First-principles data

We ran r²SCAN+rVV10 on one HCl molecule in amorphous SiO2 of low density (at one cell's bottleneck, in a ring of 10 Si and 10 O atoms, centred 2.72 Å from the nearest atom of the undisturbed glass, closest contact H to O 2.35 Å, at the transition state) (remark: the glass is a bond-switching model) and found that its highest harmonic frequency of the guest (host atoms fixed) is 2920 cm^-1, its guest harm. vib. freq. (2nd highest, glass fixed) is 330 cm^-1, its 3rd highest harmonic frequency of the guest (host atoms fixed) is 150 cm^-1, its harmonic wavenumber ν̃ of the 4th highest guest mode in a rigid glass matrix is 140 cm^-1 and its harmonic wavenumber ν̃ of the 5th highest guest mode in a rigid glass matrix is 90 cm^-1.